When rhombohedral Tl₄CaO₃ (No. 166) is calculated with r²SCAN, the E_f is -1.31 eV per atom.
We ran r2SCAN with independent particles and HSE06's gap on orthorhombic CdSc₂O₄ (No. 62) and found that its Abbe number is 31.3.